Calculations on BAl3P3Sb (space group Pmm2) with SG4 yield a ΔH_f of -0.1 eV per atom. Calculations on GaAlSe3 (space group #161) with DFT (PBEsol) (remark: doubtful: the gap is so narrow that the bands may be inverted) yield a harmonic average of the effective mass of holes over crystal directions of 0.453 mₑ.